Calculated properties

| Formula | Space group | Method | Result |
|---|---|---|---|
| Y2MgZrO6 | P21/c | DFT (r2SCAN) | calculated min. direct gap 5.27 eV |
| rhombohedral Ce3VO6 | No. 148 | hybrid DFT (HSE06) | calculated min. direct gap 1.31 eV |
| K3TlNp2O9 | P-3m1 | DFT (r2SCAN) | calculated min. direct gap 1.68 eV; calculated band gap with SOC 1.47 eV |
| rhombohedral FrYbS2 | No. 166 | hybrid DFT (HSE06) | calculated min. direct gap 2.38 eV |